Calculated properties

clean copper (111) surface, reaction Hf(NEtMe)4 → C12H31HfN4* + H* (by C-H scission; Hf(NEtMe)4 = tetrakis(ethylmethylamido)hafnium) at a full inhibitor layer of acetylacetone (enol) (bound by Hacac → C5H7O2* + ½ H2; 2.7 per nm²), less one molecule per cell,, 1.48 nm² cell, gas at 10 Pa | transition-state theory on optB88-vdW//r²SCAN+rVV10 (remark: not checked against measurements; from a constrained structure, not a true saddle; the inhibitors move aside, over an unknown barrier; with estimated vibrations) | log10 of the rate constant from the adsorbed state in s⁻¹ at 250 °C 2.8
gaseous Mo(CO)3(PF3), name: tricarbonyl(trifluorophosphine)molybdenum | binary-encounter-Bethe (BEB) theory on Hartree-Fock orbitals with an ωB97M-V threshold (remark: not checked against measurements; Hartree-Fock's electronic state may differ from DFT's) | σ_ion (total, electron impact, 10 eV) 0.675 Å² | σ_ion (total, electron impact, 12 eV) 1.59 Å² | σ_ion (total, electron impact, 15 eV) 2.81 Å² | σ_ion (total, electron impact, 20 eV) 5.18 Å² | σ_ion (total, electron impact, 30 eV) 10.5 Å² | σ_ion (total, electron impact, 50 eV) 15.7 Å²
(0001) face of beta-Si3N4 carrying 6.0 silicon-hydrogen bonds and 6.0 NH groups per square nanometre, HfCl4 adsorbed, 1.50 nm² cell | ωB97M-V//r²SCAN+rVV10 (remark: not checked against measurements) | molecular adsorption energy (negative if bound) -0.74 eV
Si–H hydrolysis step for SiH(SiH3)2-H in water, facilitated by H3PO4 (silicon cluster model), 3 further explicit waters, etchant at 1 mol/L, direct path with no adduct | DLPNO-CCSD(T)/CBS//B3LYP-D4 plus ωB97M-V/SMD solvation (remark: this method missed its lab check) | effective activation Gibbs energy at 25 °C (maximum rise above the lowest preceding minimum, reactants included) 151.4 kJ/mol | log10 of the per-bond transition state theory rate in s⁻¹ at 25 °C in 1 M etchant -13.7
the reaction Mo(CH2CHCHCH2)3(g) + 3 CH3OH(g) → Mo(s) + 6 C2H4(g) + 3 HCHO(g) | ωB97M(2) with measured sublimation enthalpies (remark: the same calculation in ωB97M-V missed its lab check) | ΔH(298 K) of reaction 2.86 eV
clean Si0.25Ge0.75(001)-2×1, band of the umbrella of GeH3 bonded to Si (one mode per cell) at the reacting site after the step GeH4(g) → GeH3* + H* (at the two atoms of one dimer (bare Si and bare Si)), 2.5 nm² cell | r²SCAN+rVV10 (remark: the product may have lower forms) | harm. freq. 773 cm^-1 | harmonic wavenumber after deuteration (H → D) 555 cm^-1
reaction Ru(acac)* + H* → Ru* + Hacac* on Al-terminated RuAl(100), Hacac: acetylacetone (enol), acac: acetylacetonate | optB88-vdW//rev-vdW-DF2 (remark: this method puts whole depositions too far uphill) | ΔE_rxn (species adsorbed separately) 0.45 eV
anatase-type TiO2 doped with 1 Ti-site Sb and 1 O-site N per 8 formula units, lowest arrangement found, stress-free, space group Cm, the ideal anatase cell's axes a ≤ b | r²SCAN+rVV10 (remark: not checked against measurements) | cell length a 3.790 angstrom | cell parameter along the b axis 3.805 angstrom | c lattice parameter 9.658 angstrom | V/f.u. 34.83 Å³